DFT results

Pt in place of one Mo atom 1.2 Å below the Si-terminated hexagonal MoSi2(10-11) surface
functional: BEEF-vdW on rescaled rev-vdW-DF2 geometries
remark: the same calculation in rev-vdW-DF2 missed its lab check on pure metals
substitution energy (Pt taken from solid Pt, Mo returned to solid Mo): 0.14 eV
segregation energy (from the like site 4.6 Å deep, negative if this site is favored): -1.20 eV

single rhodium solute atom on a substitutional site 4.6 Å below the (100) surface of molybdenum
functional: r2SCAN+rVV10 on rescaled rev-vdW-DF2 geometries
remark: the same calculation in rev-vdW-DF2 missed its lab check on pure metals
substitution energy (Rh taken from solid Rh, Mo returned to solid Mo): 0.40 eV

Pt in place of one Ti atom in the top plane of the Si/Ti-terminated C54-TiSi2(131) surface, axes a < b < c
functional: rev-vdW-DF2
remark: this method missed its lab check on pure metals
substitution energy (Pt taken from solid Pt, Ti returned to solid Ti): -0.76 eV
segregation energy (from the like site 4.6 Å deep, negative if this site is favored): -1.67 eV

Sc in place of one Al atom 4.0 Å below the Al-terminated Al3Ti(110) surface
functional: rev-vdW-DF2
remark: this method missed its lab check on pure metals
substitution energy (Sc taken from solid Sc, Al returned to solid Al): 0.51 eV

Ag in place of one Ti atom 3.8 Å below the Si/Ti-terminated Ti5Si3(0001) surface
functional: rev-vdW-DF2
remark: this method missed its lab check on pure metals
substitution energy (Ag taken from solid Ag, Ti returned to solid Ti): 2.12 eV

one Ga_N substitutional defect at 4.3 Å depth under the TiN(100) surface
functional: r2SCAN+rVV10 on rescaled rev-vdW-DF2 geometries
remark: the same calculation in rev-vdW-DF2 missed its lab check on pure metals
substitution energy (Ga taken from gaseous GaH3 minus 3/2 H2, N returned to gaseous NH3 minus 3/2 H2): 5.36 eV

substitutional Hf on the Ta site 0.9 Å below the N-terminated ε-TaN(10$\bar{1}$1) surface
functional: r2SCAN+rVV10 on rescaled rev-vdW-DF2 geometries
remark: the same calculation in rev-vdW-DF2 missed its lab check on pure metals
substitution energy (Hf taken from solid Hf, Ta returned to solid Ta): -1.02 eV
segregation energy (from the like site 3.3 Å deep, negative if this site is favored): -0.32 eV

Ni-site Sn in amorphous Ni$_{60}$Nb$_{40}$, mean value over the sites sampled
functional: r²SCAN
remark: not checked against measurements; a learned potential made the glass; only 2 sites gave a value
substitution energy (against bulk Sn and bulk Ni): 0.72 eV

single hydrogen solute atom on a substitutional site 4.4 Å below the (10$\bar{1}$1) surface of ruthenium, H displaced to one side of the vacant site, energy includes forming the vacancy
functional: rev-vdW-DF2
remark: this method missed its lab check on pure metals
substitution energy (H taken from gaseous ½ H2, Ru returned to solid Ru): 2.60 eV

Pd in place of one Si atom 3.5 Å below the Ni-terminated δ-Ni2Si(100) surface, axes b < a < c
functional: BEEF-vdW on rescaled rev-vdW-DF2 geometries
remark: the same calculation in rev-vdW-DF2 missed its lab check on pure metals; the clean slab may be magnetic
substitution energy (Pd taken from solid Pd, Si returned to solid Si): 2.17 eV

Ta-site Be in amorphous Ta$_{75}$Si$_{25}$, mean value over the sites sampled
functional: PBEsol on r2SCAN geometries
remark: not checked against measurements; a learned potential made the glass
substitution energy (against bulk Be and bulk Ta): 0.40 eV

Ta-site Bi in amorphous Ta$_{50}$N$_{32}$O$_{18}$, mean value over the sites sampled
functional: r²SCAN
remark: not checked against measurements; a learned potential made the glass
substitution energy (against bulk Bi and bulk Ta): 3.89 eV

substitutional Rh at the Ni site 4.3 Å below the Al-terminated NiAl(100) surface
functional: RPBE on rescaled rev-vdW-DF2 geometries
remark: the same calculation in rev-vdW-DF2 missed its lab check on pure metals; the clean slab may be magnetic
substitution energy (Rh taken from solid Rh, Ni returned to ferromagnetic solid Ni): -0.69 eV

Co/Si-terminated CoSi(100) with one Si atom 3.0 Å below the surface replaced by Zr
functional: r2SCAN+rVV10 on rescaled rev-vdW-DF2 geometries
remark: the same calculation in rev-vdW-DF2 missed its lab check on pure metals; the slab may have a lower magnetic state; the clean slab may be magnetic
substitution energy (Zr taken from solid Zr, Si returned to solid Si): 1.47 eV

Zr-site Pt in amorphous ZrB$_2$, mean value over the sites sampled
functional: PBEsol on r2SCAN geometries
remark: not checked against measurements; a learned potential made the glass
substitution energy (against bulk Pt and bulk Zr): 1.68 eV

niobium replacing one aluminum atom in the outermost layer of the (110) surface of RhAl terminated by aluminum and rhodium
functional: BEEF-vdW on rescaled rev-vdW-DF2 geometries
remark: the same calculation in rev-vdW-DF2 missed its lab check on pure metals
substitution energy (Nb taken from solid Nb, Al returned to solid Al): 1.55 eV
segregation energy (from the like site 4.3 Å deep, negative if this site is favored): -0.30 eV

single palladium solute atom on a substitutional site 5.4 Å below the (100) surface of copper
functional: RPBE on rescaled rev-vdW-DF2 geometries
remark: the same calculation in rev-vdW-DF2 missed its lab check on pure metals
substitution energy (Pd taken from solid Pd, Cu returned to solid Cu): -0.41 eV

Ta-site K in amorphous Ta$_{50}$N$_{32}$O$_{18}$, mean value over the sites sampled
functional: PBEsol on r2SCAN geometries
remark: not checked against measurements; a learned potential made the glass
substitution energy (against bulk K and bulk Ta): 3.29 eV

Ru-site Ge in amorphous Ru$_{50}$Zr$_{50}$, mean value over the sites sampled
functional: RPBE on r2SCAN geometries
remark: not checked against measurements; a learned potential made the glass
substitution energy (against bulk Ge and bulk Ru): -0.69 eV

one zirconium atom replacing a host atom 1.9 Å beneath the (0001) face of ferromagnetic cobalt
functional: BEEF-vdW on rescaled rev-vdW-DF2 geometries
remark: the same calculation in rev-vdW-DF2 missed its lab check on pure metals
substitution energy (Zr taken from solid Zr, Co returned to ferromagnetic solid Co): 0.24 eV
segregation energy (from the like site 4.0 Å deep, negative if this site is favored): -0.10 eV